Computed values

crystal, space group, system, theory, remark, magnetic moment per atom [μB per atom], observed
In3AgNd, I4mm, -, mBEEF, -, 0.7, -
Sn2ZnFeO6, R3, -, AM05+U, -, 0.4, -
Hg3MnSe4, P-43m, (111) in-plane biaxial strain of +1%, r2SCAN+rVV10, -, 0.6, -
Mo3VS8, P-6m2, -, rev-vdW-DF2+SOC, -, 0.1, -
Sc2CrNi9, P4/mmm, -, vdW-DF2, -, 0.1, -
Cr8Co6PdPt, P2/m, -, DFT (PBEsol), -, 1.6, -
NbTiCrN3, P3m1, -, DFT (LDA), -, 0.4, -
HgEu, Pm-3m, starting from the CsCl-type structure, hybrid DFT (HSE06), -, 3.6, -
Al3Ni2Mn, P4/mmm, -, DFT (r2SCAN), not the ground state, 0.5, -
cubic Mn3Ga, Fm-3m, -, r2SCAN-L, -, 0.0, "Mn3Ga (cubic D0_3, Fm-3m): saturation moment per atom 0.133 μB (film, 300 K, on V-buffered MgO, possible atomic disorder)"
BiRuSr2O6, Fm-3m, -, DFT (r2SCAN), -, 0.3, -
Rh2USi2, P4/nmm, -, DFT (r2SCAN), -, 0.5, -
CuNi, Pm-3m, constrained to the IrCu lattice, revTPSS, -, 0.1, -
RhIrBaO6, P-31m, -, hybrid DFT (HSE06), -, 0.0, -
FeMn2Ge3, Cmmm, -, DFT (LDA), -, 0.8, -
UAgGa, P63/mmc, -, PBEsol+D3(BJ)-ATM, -, 0.9, -
trirutile-type nickel tantalate, -, -, PBEsol+U, -, 0.2, -
Ba3Cr2O8, R-3m, +1.5% biaxial strain in the (10-10) plane, DFT (r2SCAN), -, 0.2, -
VHfO4, P-421m, -, mBEEF, -, 0.2, -
Ba2FeTaO6, P4/mmm, -1.6% biaxial strain in the (001) plane, hybrid DFT (HSE06), not the ground state, 0.5, -
PtNiNb, Pma2, -, DFT (r2SCAN), -, 0.4, -
Sc2MnZn, Cmmm, spins 120° spiral, WC, -, 0.0, -
ThCr2Si2-type Co2SmP2, -, -, DFT (PBEsol), -, 1.4, -
Al3CrHg2O8, R-3m, -, M06-SX, -, 0.2, -